First-principles data

Formula  Space group  Case  Functional  Result
AgCsIn₂Te₄  C2/c  temperature: 300  r2SCAN+rVV10  largest principal value of the r2SCAN BTE lattice thermal conductivity tensor at 300 K 0.41 W m⁻¹ K⁻¹; isotropic average of the lattice thermal conductivity tensor at 300 K without isotopic disorder (phonon Boltzmann equation, r2SCAN meta-GGA) 0.34 W m⁻¹ K⁻¹; four-phonon scattering rate of heat-carrying phonons normalized to their total rate at 300 K (Boltzmann equation, r2SCAN functional) 24.7 %; MFP below which phonons contribute 50% of κ_lat at 300 K (r²SCAN, BTE) 14.4 nm; κL along a at 300 K (BTE, r2SCAN) 0.41 W m⁻¹ K⁻¹; b-axis lattice thermal conductivity at 300 K from the Boltzmann transport equation with r2SCAN 0.37 W m⁻¹ K⁻¹
BiNiO₆PbV  R3  -  r2SCAN+U  theoretical density 8.61 g/cc; ΔE vs. competing phases 126 meV/atom